Hf₆Zr₂N (No. 225) / HSE06 (remark: doubtful: it includes the strain energy of another functional's geometry) / formation energy from the elements: -0.35 eV per atom
PdGe₃P₂ (No. 1) / HSE06 / formation energy from the elements: -0.23 eV per atom
chalcopyrite ZnSiAs₂ / LDA / formation energy from the elements: -0.18 eV per atom [measured: formation enthalpy = -92.9 kJ/mol]
MgPtAgGa (No. 216) / MS-PBEl (remark: doubtful: it includes the strain energy of another functional's geometry) / formation energy from the elements: -0.50 eV per atom